r2SCANh predicts that TlScZr3Ti4O16 in P1 has a net spin moment of 0.00 μ_B/atom.

a photodiode's simulation (drift-diffusion, with HSE06's gap and AMSET on r2SCAN's bands) predicts that aluminium nitride in Pnnm, #58 (wavelength: 170, thickness: 2000, diameter: 80, bias: 5, gap: HSE06, bands: semilocal) has a quantum efficiency η at λ = 170 nm of 100 %.

r²SCAN gives Au5Ag2Pd5 in P-4m2, #115 a heat of formation of -0.12 eV/atom.

r²SCAN gives Al2O(TeO3)2 in P-3m1 a highest Γ-point phonon frequency without LO–TO splitting of 996 cm-1, a Raman shift of the strongest line from 120 to 400 cm⁻¹ of 206 cm-1, a Raman efficiency of the most intense line between 120 and 400 cm⁻¹ of 29.1 10⁻⁹ per cm and steradian, a fraction of the full spectrum's integrated Raman intensity due to the strongest line from 120 to 400 cm⁻¹ of 10 % and a total Raman scattering efficiency in the 120–400 cm⁻¹ range (excluding LO modes) of 40.1 10⁻⁹ per cm and steradian.

r2SCAN+rVV10 gives c-boron monophosphide a bulk modulus B of 171 GPa. In experiments on it, the bulk modulus is 173 GPa.

r²SCAN predicts that Nb2Ti2PbBa2TlO12 in P-4m2, #115 has a crystallographic density Dx of 7.38 g/cm3, an energy above the lowest-energy combination of other phases of 55 meV/atom, a cohesive energy per atom of 6.09 eV/atom and a DOS at EF of 0.20 per eV per atom.

r2SCAN+rVV10 predicts that CuRbSe4 in P212121, #19 has a net spin moment of 0.00 μ_B/atom.

Boltzmann equation in PET-MAD, on a structure that the potential relaxed and DFT didn't gives CuLi2As in F-43m, #216 (temperature: 300) a coherence (tunnelling) conductivity normalised to total κL at 300 K (BTE, MLIP force constants) of 9.30 %, a fraction of the scattering of heat-carrying phonons arising from four-phonon (4ph) processes at 300 K in a Boltzmann transport calculation with a machine learning interatomic potential (MLIP) of 14.5 %, a MLIP-BTE mean free path Λ50 at 50% thermal conductivity accumulation at 300 K of 7.9 nm, a MLIP lattice thermal conductivity in the a direction at 300 K from the phonon BTE of 2.81 W m⁻¹ K⁻¹, a lattice thermal conductivity along the b axis at 300 K from the Boltzmann transport equation with a machine-learning potential of 2.81 W m⁻¹ K⁻¹ and a κL,c(300 K) from MLIP + phonon BTE of 2.81 W m⁻¹ K⁻¹.

r²SCAN predicts that spinel magnesium cobaltite has a r2SCAN full-QHA average linear CTE at 300 K of 4.6 ppm/°C, a percentage of the positive CTE contribution offset by negative-Grüneisen modes at 300 K (r2SCAN) of 5 % and a lattice heat conductivity over linear thermal expansivity (λ_lat/α) at 300 K with the r2SCAN functional of 14.23 MW/m.

r²SCAN predicts that La8Ge10Si8O13 in P-3m1, #164 has a bulk modulus B of 102 GPa.

r2SCAN+rVV10 gives schafarzikite-type MgSb2O4 a volume per atom of 15.1 Å³ per atom.

r2SCAN+rVV10 predicts that diantimony pentaselenide in Cc, #9 has a theoretical band-gap energy of 0.82 eV.

r2SCAN+rVV10 gives TlNbO2F2 in Amm2 (remark: with spin-orbit coupling) an energy above the lowest-energy combination of other phases of 31 meV/atom.

HSE gives B2Te2O9 in Pnnn, #48 a heat of formation of -1.41 eV/atom.

r²SCAN gives Ga3Tb (10-11) in P63/mmc, #194 a work function of 4.15 eV.

Boltzmann equation in the hybrid HSE06 predicts that W6SrBr6Cl8 in R-3, #148 (temperature: 300) has an average lattice thermal conductivity at 300 K (HSE06) of 0.38 W m⁻¹ K⁻¹, a LTC in the most thermally resistive direction at 300 K from the phonon Boltzmann equation at the HSE06 level of 0.38 W m⁻¹ K⁻¹, an anisotropy factor κ_lat(max)/κ_lat(min) at T = 300 K from the BTE with the HSE06 hybrid functional of 1.00, a phonon ⟨Γ/ω⟩ at 300 K (HSE06, BTE) of 3.10 % and an off-diagonal share of the lattice thermal conductivity at 300 K in an HSE06 BTE calculation of 29.96 %.